Computed values

r2SCAN with semicore states predicts that an O atom (bonded to 2 In and 2 Ga at 1.85 to 2.46 Å) in non-crystalline In-Ga oxide of metal composition In:Ga = 1:2 (defect-free, quenched sample 7) (remark: such values missed their lab check; a learned potential made the glass) has a quadrupole coupling C_Q of ¹⁷O of -3.34 MHz.